{"formula": "phosphorus oxyfluoride", "sg": "P-3m1, no. 164", "xc": "BSE on r²SCAN", "linear dichroism in P K-edge XAS [Mb]": 1.707, "energy of the first P K-edge peak below the conduction band minimum (BSE) [eV]": 3.5}